Q: What does RPBE//r2SCAN+rVV10 give for the reaction O-SbCl2* + Te(SiMe3)2 → O-SbCl(Te(SiMe3))* + SiMe3Cl (ligand swap with a co-reactant; following O-H* + SbCl3 → O-SbCl2* + HCl; the grafted Sb is bonded to one O of the surface) on α-cristobalite SiO2(101) surface with a single-silanol density of 4.9 nm⁻² (1.63 nm² cell) (remark: not checked against measurements)?
A: The activation barrier (from the adsorbed state) is 0.95 eV, the transition-state energy (relative to the separated reactants) is 1.26 eV, the reverse barrier (from the adsorbed products) is 1.20 eV and the overall barrier (largest rise from any state to a later one, desorption included) is 1.26 eV.